Calculated properties

single-atom Sr on a suspended graphene sheet with a 4N-substituted divacancy rim by rev-vdW-DF2 on r2SCAN+rVV10 geometries (remark: not checked against measurements; leaving the opening costs more) → barrier to pass through the sheet from where it lands 3.60 eV